DFT results

## Mn2Ge (P63/mmc)
r2SCAN meta-GGA results
net magnetic moment μ: 2.14 μB/atom

## Li2GaVO4 (I-4)
HSE06 hybrid DFT results
net magnetic moment μ: 0.25 μB/atom

## Co2 Mg1 Nd1 P2 (P-3m1, No. 164)
BEEF-vdW results
net magnetic moment μ: 0.57 μB/atom

## Cu1 F4 Sr1 (I4/mcm, No. 140)
r2SCAN meta-GGA results
net magnetic moment μ: 0.17 μB/atom